Simulation summary

## bare Cu(100) slab, butanethiol adsorbed, 1.01 nm² surface unit cell, gas-phase pressure of 10 Pa
transition-state theory on optB88-vdW//r2SCAN+rVV10 results
remark: not checked against measurements
log₁₀ of the equilibrium fractional surface coverage of the undissociated molecule at 250 °C, reactions excluded: -3.2

## a-SiO₂ (4.1 OH/nm²), (1-ethyl-1,4-cyclohexadiene)(ethylbenzene)ruthenium adsorbed on a full inhibitor layer of trimethoxy(propyl)silane (bound by Si(nPr)(OMe)3 + H* → SiC5H13O2* + CH4O; 2.8 per nm²), less one molecule per cell,, 1.45 nm² surface unit cell, gas-phase pressure of 10 Pa
transition-state theory on HSE06-D3(BJ)//r2SCAN+rVV10 results
remark: not checked against measurements; one patch of a glass that a learned potential made; the slab has a lower form; with estimated vibrations
log₁₀ of the equilibrium fractional surface coverage of the undissociated molecule at 250 °C, reactions excluded: -6.2

## amorphous Si3N4 with 4.3 NH2 and 4.3 NH per nm², butyltrihydroxysilane adsorbed, 1.16 nm² cell, gas at 10 Pa
transition-state theory on rev-vdW-DF2//r2SCAN+rVV10 results
remark: not checked against measurements; one patch of a glass that a learned potential made; the slab has a lower form
log₁₀ of the equilibrium fractional surface coverage of the undissociated molecule at 250 °C, reactions excluded: -4.1

## bare Ru(0001), (cyclopentadienyl)tris(dimethylamido)hafnium adsorbed on a full inhibitor layer of C6H6 (bound by C6H6 → C6H6*; 2.5 per nm²), less one molecule per cell,, 1.57 nm² cell, gas at 10 Pa
transition-state theory on rev-vdW-DF2//r2SCAN+rVV10 results
remark: not checked against measurements; with estimated vibrations
log₁₀ of the equilibrium fractional surface coverage of the undissociated molecule at 250 °C, reactions excluded: -5.8

## bare Co(0001), bis(ethylcyclopentadienyl)ruthenium adsorbed on a full inhibitor layer of 3-hexyne (bound by hexyne → C6H9* + ½ H2; 3.4 per nm²), 1.47 nm² cell, gas at 10 Pa
transition-state theory on r2SCAN+rVV10 results
remark: not checked against measurements; with estimated vibrations
log₁₀ of the equilibrium fractional surface coverage of the undissociated molecule at 250 °C, reactions excluded: -8.0

## bare Mo(110) slab, MoO2Cl2 adsorbed on a full inhibitor layer of 3-hexyne (bound by hexyne → C6H9* + ½ H2; 3.3 per nm²), less one molecule per cell,, 1.54 nm² surface unit cell, gas-phase pressure of 10 Pa
transition-state theory on rev-vdW-DF2//r2SCAN+rVV10 results
remark: not checked against measurements; with estimated vibrations
log₁₀ of the equilibrium fractional surface coverage of the undissociated molecule at 400 °C, reactions excluded: 0.0

## bare W(110), bis(ethylcyclopentadienyl)ruthenium adsorbed on a full inhibitor layer of (dimethylamino)trimethylsilane (bound by SiMe3(NMe2) → SiC5H14N* + ½ H2; 2.0 per nm²), less one molecule per cell,, 1.48 nm² cell, gas at 10 Pa
transition-state theory on r2SCAN+rVV10 results
remark: not checked against measurements; with estimated vibrations
log₁₀ of the equilibrium fractional surface coverage of the undissociated molecule at 250 °C, reactions excluded: 0.0

## a-TiO₂ (4.1 OH/nm²), MoO2Cl2 adsorbed on a full inhibitor layer of butylphosphonic acid (bound by BuPO3H2 + OH* → PC4H10O3* + H2O; 3.4 per nm²), less one molecule per cell,, 1.46 nm² surface unit cell, gas-phase pressure of 10 Pa
transition-state theory on HSE06-D3(BJ)//r2SCAN+rVV10 results
remark: not checked against measurements; one patch of a glass that a learned potential made; the reference layer relaxed to a lower form; with estimated vibrations
log₁₀ of the equilibrium fractional surface coverage of the undissociated molecule at 400 °C, reactions excluded: -6.8